unsupported 6-cation-layer HfO2 (100) slab cleaved from the antipolar Pbca phase, indexing cell 10.0 Å × 5.2 Å × 5.0 Å, H2O uptake of 1 per 26 Å² per side
functional: r2SCAN+rVV10
remark: not checked against measurements; sensitive to the arrangement of H
absolute vacuum-level difference between the two surfaces: 0.00 eV
change in ionization potential relative to the bare film (from the bulk VBM, averaged over both surfaces): -0.91 eV

free-standing ZrO2 slab (parent phase: monoclinic P21/c, orientation: (011), cation layers: 8), 1 × (O → NH) per face per cell, cell area 38 Å²
functional: LDA on r2SCAN+rVV10 geometries
remark: not checked against measurements; sensitive to the arrangement of H
absolute vacuum-level difference between the two surfaces: 0.00 eV

a free-standing (100) film of 6 cation layers cut from monoclinic (P21/c) Hf0.5Zr0.5O2, Hf and Zr in alternate planes, with 2 NH3 taken up on each face per 27 Å² cell
functional: r2SCAN+rVV10
remark: not checked against measurements; sensitive to the arrangement of H
absolute vacuum-level difference between the two surfaces: 0.01 eV
change in ionization potential relative to the bare film (from the bulk VBM, averaged over both surfaces): -3.37 eV